First-principles data

Within r²SCAN+rVV10, C4H6O2N2 [P21/c] is found to have an electron mass (at 21° from [101]) of 1.2 m_e, an electron mass (along b) of 4.9 m_e and an electron mass (at 5° from [10−1]) of 7.7 m_e.

Within DFT (r2SCAN), monoclinic Nb4Pd [C2/m, No. 12] is found to have a width of hyperbolic range of 0.00 eV and a mean interband ε2 from 800 to 2500 nm of 76.

Within DFT (r2SCAN), tetragonal TaFe2B2 [I4/mmm, No. 139] is found to have a formation energy of -0.4 eV per atom.

Within r²SCAN+rVV10, cubic CsAg3Ca4Br12 [Im-3, No. 204] is found to have a mean Bader basin volume (Cs) of 37.0 Å³, a mean Bader basin volume (Ag) of 24.2 Å³, a mean Bader basin volume (Ca) of 13.5 Å³ and a mean Bader basin volume (Br) of 37.4 Å³.

Within r²SCAN+rVV10, Na3MnTi2Te6 [C2/m] is found to have an other spins edge below the valence band top of 0.23 eV and an other spins edge above the conduction band bottom of 0.38 eV.

Within DFT (r2SCAN), HP-KB3O5 [C2/c, No. 15] is found to have an energy above hull of 5 meV/atom, a cohesive energy of 6.32 eV/atom and a density of 2.71 g/cm³.

Within DFT (r2SCAN), Hf6Zn5In [Immm] is found to have a states at Fermi level with spin-orbit coupling of 0.51 per eV per atom.

monoclinic Th(C2O4)2·4H2O [C2/c, No. 15] was studied in r²SCAN+rVV10, where its energy above hull equals 52 meV/atom, its cohesive energy equals 5.10 eV/atom, its density equals 3.17 g/cm³ and its formation energy with spin-orbit coupling equals -1.498 eV/atom.

rhombohedral SrCa2Zn2Si2 [R-3m, No. 166] was studied in r²SCAN+rVV10, where its formation energy equals -0.4 eV per atom.

trigonal SrZr(PO4)2 [P-3m1, No. 164] was studied in DFT (r2SCAN), where its electron mass (in the ab plane) equals 0.75 m_e and its electron mass (along c) equals 1.7 m_e.

NaTbS2 [R-3m] was studied in DFT (r2SCAN), where its electrons per atom (filled shells, Tb 5d) equals 1.8, its electrons per atom (filled shells, S 3p) equals 4.9 and its band centre from the valence band top (filled shells, S 3p) equals -1.51 eV.

NaMo3Se3 [P63/m] was studied in DFT (r2SCAN), where its field gradient Vzz (Na) equals -0.06 ×10²¹ V/m², its field gradient's asymmetry (Na) equals 0.00, its quadrupole coupling size (Na) equals 0.162 MHz, its highest NQR line (Na) equals 0.081 MHz, its field gradient Vzz (Mo) equals -6.53 ×10²¹ V/m² and its field gradient's asymmetry (Mo) equals 0.83.

tetragonal CoRh4Zn2Sn [P4/mmm, No. 123] was studied in DFT (r2SCAN), where its resistivity times mean free path along worst axis equals 26.5 ×10⁻¹⁶ Ω m² and its spin polarisation of current equals 47 %.

Within DFT (r2SCAN), Ag2SeS3 [Cc] is found to have a r2SCAN gap without the coupling of 1.53 eV.

Within r²SCAN+U, Fr2AgCoF6 [Immm] is found to have a largest spin moment within a sphere of 3.12 μB.

Within r²SCAN+U+rVV10 shifted to the HSE06 gap, Cu2FeI4 [I-42m] is found to have a refractive index at long wavelengths of 2.21, an electronic permittivity of 4.89, a refractive index at 589 nm of 2.35, a birefringence at long wavelengths of 0.012, a birefringence at 589 nm of 0.049 and an onset of direct absorption at 1 per μm of 2.53 eV.